Compound, Symmetry, Case, Theory, Remark, Result
Na₆LiCd, C2/m, "Li 1s XPS peak, reference: lithium, in space group 229", DFT (r2SCAN), -, binding energy from the Fermi level 55.48 eV; binding energy shift 0.78 eV; initial state part of the shift 0.78 eV; screening part of the shift -0.01 eV
CaNi₅, P6/mmm, "Ni 2p XPS peak, reference: NiAl, in space group 221", DFT (r2SCAN), -, binding energy from the Fermi level 852.02 eV; binding energy shift -0.78 eV; initial state part of the shift -0.28 eV; screening part of the shift -0.50 eV
Ti₆O, P-31c, "O 1s XPS peak, reference: IrO2, in space group 136", DFT (r2SCAN), -, binding energy from the Fermi level 531.87 eV; binding energy shift 1.87 eV; initial state part of the shift 1.25 eV; screening part of the shift 0.61 eV
Au₃In, Pmmn, "In 3d XPS peak, reference: indium, in space group 139", DFT (r2SCAN), -, binding energy from the Fermi level 444.18 eV; binding energy shift 0.28 eV; initial state part of the shift 0.18 eV; screening part of the shift 0.10 eV
NbS, P-6m2, "Nb 3d XPS peak, reference: niobium, in space group 229", DFT (r2SCAN), -, binding energy from the Fermi level 203.77 eV; binding energy shift 1.47 eV; initial state part of the shift 1.73 eV; screening part of the shift -0.25 eV
full-Heusler Fe₂MnSi, -, "Fe 2p XPS peak, reference: LaFePO, in space group 129", DFT (r2SCAN), -, binding energy from the Fermi level 706.88 eV; binding energy shift 0.08 eV; initial state part of the shift 0.02 eV; screening part of the shift 0.06 eV
Mn3Pd5, Cmmm, "Mn 2p core level, reference: ferromagnetic MnP, in space group 62", DFT (r2SCAN), -, binding energy from the Fermi level 639.18 eV; binding energy shift 0.48 eV; initial state part of the shift -0.59 eV; screening part of the shift 1.07 eV
Co₂FeAl, Fm-3m, "Fe 2p XPS peak, reference: LaFePO, in space group 129", DFT (r2SCAN), -, binding energy from the Fermi level 707.97 eV; binding energy shift 1.17 eV; initial state part of the shift 0.69 eV; screening part of the shift 0.48 eV
tetragonal Mo5Si3, I4/mcm, "Si 2p core level, reference: silicon, in space group 227", DFT (r2SCAN), -, binding energy from the Fermi level 99.19 eV; binding energy shift 0.40 eV; initial state part of the shift 0.51 eV; screening part of the shift -0.11 eV
Pd₃S, Cmcm, "Pd 3d XPS peak, reference: palladium, in space group 225", DFT (r2SCAN), -, binding energy from the Fermi level 335.71 eV; binding energy shift 0.63 eV; initial state part of the shift 0.09 eV; screening part of the shift 0.54 eV
MoIr₃, P6₃/mmc, "Mo 3d XPS peak, reference: molybdenum, in space group 229", DFT (r2SCAN), -, binding energy from the Fermi level 228.50 eV; binding energy shift 0.60 eV; initial state part of the shift 0.82 eV; screening part of the shift -0.22 eV
Ti₄O₃N, Pm-3m, "N 1s XPS peak, reference: TiN, in space group 225", DFT (r2SCAN), -, binding energy from the Fermi level 397.48 eV; binding energy shift 0.31 eV; initial state part of the shift 0.30 eV; screening part of the shift 0.01 eV
TiPd₂, I4/mmm, "Pd 3d XPS peak, reference: palladium, in space group 225", DFT (r2SCAN), -, binding energy from the Fermi level 336.20 eV; binding energy shift 1.12 eV; initial state part of the shift 0.58 eV; screening part of the shift 0.54 eV
Pd₂In, Pnma, "In 3d XPS peak, reference: indium, in space group 139", DFT (r2SCAN), -, binding energy from the Fermi level 443.63 eV; binding energy shift -0.27 eV; initial state part of the shift -0.40 eV; screening part of the shift 0.13 eV
Y₄C₂Sb, Cmcm, "Y 3d XPS peak, reference: yttrium, in space group 194", DFT (r2SCAN), -, binding energy from the Fermi level 155.70 eV; binding energy shift -0.10 eV; initial state part of the shift -0.63 eV; screening part of the shift 0.54 eV
hexagonal Mn3Sn, P63/mmc, "Mn 2p core level, reference: ferromagnetic MnP, in space group 62", DFT (r2SCAN), -, binding energy from the Fermi level 638.44 eV; binding energy shift -0.26 eV; initial state part of the shift -0.46 eV; screening part of the shift 0.20 eV
L12 TaRh₃, -, "Ta 4f XPS peak, reference: tantalum, in space group 229", DFT (r2SCAN), -, binding energy from the Fermi level 23.34 eV; binding energy shift 1.74 eV; initial state part of the shift 1.56 eV; screening part of the shift 0.18 eV
antiperovskite Ba3SnO, Pm-3m, O 1s core level, hybrid DFT (HSE06), "The crystal has few states at the Fermi level, so the lifted electron may raise that level in the supercell, and the energy with it. In r2SCAN such crystals' lines lay up to 0.8 eV above those with the electron taken out", binding energy from the Fermi level 528.84 eV
hexagonal MoP, -, "Mo 3d XPS peak, reference: molybdenum, in space group 229", DFT (r2SCAN), -, binding energy from the Fermi level 227.80 eV; binding energy shift -0.10 eV; initial state part of the shift 0.03 eV; screening part of the shift -0.13 eV
1T-SiTe₂, P-3m1, "Te 3d XPS peak, reference: NiTe2, in space group 164", DFT (r2SCAN), -, binding energy from the Fermi level 572.03 eV; binding energy shift -0.59 eV; initial state part of the shift -0.79 eV; screening part of the shift 0.20 eV
YCuSb₂, P4/nmm, "Y 3d XPS peak, reference: yttrium, in space group 194", DFT (r2SCAN), -, binding energy from the Fermi level 156.69 eV; binding energy shift 0.89 eV; initial state part of the shift 0.66 eV; screening part of the shift 0.23 eV
HfFeSi₂, Immm, "Hf 4f XPS peak, reference: hafnium, in space group 194", DFT (r2SCAN), -, binding energy from the Fermi level 14.11 eV; binding energy shift -0.09 eV; initial state part of the shift -0.26 eV; screening part of the shift 0.17 eV
TiTaC₂, P4/mmm, "Ti 2p XPS peak, reference: titanium, in space group 194", DFT (r2SCAN), -, binding energy from the Fermi level 454.57 eV; binding energy shift 0.77 eV; initial state part of the shift 0.63 eV; screening part of the shift 0.14 eV
Sr₂Nb₅O₉, P4/mmm, "O 1s XPS peak, reference: IrO2, in space group 136", DFT (r2SCAN), -, binding energy from the Fermi level 531.07 eV; binding energy shift 1.07 eV; initial state part of the shift 0.38 eV; screening part of the shift 0.69 eV